{"formula": "LiIrF6", "sg": "R-3m", "xc": "hybrid DFT (HSE06)", "net spin moment [μB/atom]": 0.25}
{"formula": "TaNi7", "sg": "C2/m", "xc": "WC", "net spin moment [μB/atom]": 0.09}
{"formula": "V2Sn2S7Se", "sg": "P3m1", "case": "with the lattice vectors of Nb2Sn2S7Se", "xc": "DFT (LDA)", "net spin moment [μB/atom]": 0.17}
{"formula": "Sn2MnReO6", "sg": "Fm-3m", "xc": "DFT (r2SCAN)", "remark": "doubtful", "net spin moment [μB/atom]": 0.34}
{"formula": "Fe6AlSn", "sg": "P4/mmm", "xc": "WC", "net spin moment [μB/atom]": 1.48}
{"formula": "Mn3Si", "sg": "Pm-3n", "xc": "rev-vdW-DF2", "net spin moment [μB/atom]": 0.40}
{"formula": "Ti2NbTe4", "sg": "C2/m", "case": "(001) plane strained biaxially by +2.25%, remaining dimensions unchanged", "xc": "DFT (r2SCAN)", "net spin moment [μB/atom]": 0.40}
{"formula": "Rb2MoOCl5", "sg": "I4mm", "case": "with the lattice vectors of K2MoOCl5", "xc": "hybrid DFT (HSE06)", "net spin moment [μB/atom]": 0.11}
{"formula": "La2Ni3MnGe4", "sg": "P-4m2", "xc": "MS-B86bl", "net spin moment [μB/atom]": 0.35}
{"formula": "BaAg2VTeS2Se", "sg": "P1", "case": "with the lattice vectors of BaAg2HfTeS2Se", "xc": "EV93", "net spin moment [μB/atom]": 0.12}
{"formula": "TaFeCo4", "sg": "F-43m", "case": "with the lattice vectors of HfFeCo4", "xc": "DFT (r2SCAN)", "net spin moment [μB/atom]": 1.48}
{"formula": "CuZrF6", "sg": "P-31c", "xc": "DFT (r2SCAN)", "net spin moment [μB/atom]": 0.12}